First-principles data

RuZrLiP (space group F4̄3m) was studied in MN12-SX, where its calculated band-gap energy equals 1.92 eV. Within SevenNet-0 (machine-learned potential), ordered Al₀.₂₅In₀.₇₅OF (space group P3m1) is found to have a θ_D from elastic constants of 364.6 K. Within r²SCAN, Ga₂AlP₂Bi (space group Imm2) is found to have a ΔH_f of -0.31 eV per atom. Within r²SCAN, Cs2Hg2Br2ICl3 (space group Pm) is found to have an electron band mass of 0.51 mₑ. Within r²SCAN, Cu₂YLaS₄ (space group P3̄m1) ((112̄0)-plane biaxial strain: +1.5%, cell clamped out of plane) is found to have a mean distance to the closest neighbouring atom of 2.316 Å, a smallest first-neighbour distance of yttrium of 2.814 Å and a longest Y–X distance (X = first-shell neighbor) of 2.828 Å. Within BLYP, Ni3Ge (space group I4/mmm) is found to have a DOS near E_F (about ±0.2 eV) of 0.613 states/eV per atom and a mean magnitude of the group velocity on the Fermi surface of 3.964 10⁵ m/s. AlW (space group I4₁/amd) was studied in GGA-PBEsol, where its DOS near E_F (about ±0.4 eV) equals 0.321 states/eV per atom and its E − E(P4/nmm) equals 68.08 meV atom⁻¹. BaHgF4 (space group P4/mmm) was studied in BLYP, where its ΔH_f equals -3.05 eV per atom.